{"compound": "Au8Ag3In2", "space_group": "Cmmm", "system": "Al substituting for In, 1 in 4", "method": "GGA-PBEsol", "density of states within about 0.4 eV of the Fermi level [states/eV per atom]": 0.310}
{"compound": "Zr4PtGa", "space_group": "No. 124", "method": "PET-OMat-S (machine-learned potential)", "formation energy [eV per atom]": -0.63}
{"compound": "CeCo3B2", "space_group": "No. 191", "method": "N12", "density of states within about 0.4 eV of the Fermi level [states/eV per atom]": 0.944}
{"compound": "Fe2CrCSn", "space_group": "No. 123", "system": "Mn(Cr), doped with 25% manganese", "method": "GGA-PBEsol", "density of states within about 0.4 eV of the Fermi level [states/eV per atom]": 0.932, "spin polarisation near the Fermi level [%]": -23.30, "net spin moment of the cell [μB]": 11.71, "largest spin moment on one atom [μB]": 1.538}